## VNi6Ga in P4/mmm, tetragonal
r2SCAN meta-GGA results
permittivity at 633 nm (ε1): -13
permittivity at 633 nm (ε2): 35

## La2Ru2Ga in Cmce
r2SCAN meta-GGA results
permittivity at 633 nm (ε1): 2.4
permittivity at 633 nm (ε2): 28

## Pt2ZnIn in I4/mmm
r2SCAN meta-GGA results
permittivity at 633 nm (ε1): -3.6
permittivity at 633 nm (ε2): 8.9

## SrRhCuSb2 in P4/nmm, tetragonal
r2SCAN meta-GGA results
permittivity at 633 nm (ε1): -3.1
permittivity at 633 nm (ε2): 7.9

## LaIn2 in Fd-3m, cubic
r2SCAN meta-GGA results
permittivity at 633 nm (ε1): -2.6
permittivity at 633 nm (ε2): 29

## Ag4AuSn in Amm2
r2SCAN meta-GGA results
permittivity at 633 nm (ε1): -19
permittivity at 633 nm (ε2): 13

## Ca3IrZn3 in C2/m
r2SCAN meta-GGA results
permittivity at 633 nm (ε1): -6.5
permittivity at 633 nm (ε2): 14

## Au2Zn2Bi in I4/mmm
r2SCAN meta-GGA results
permittivity at 633 nm (ε1): -16
permittivity at 633 nm (ε2): 23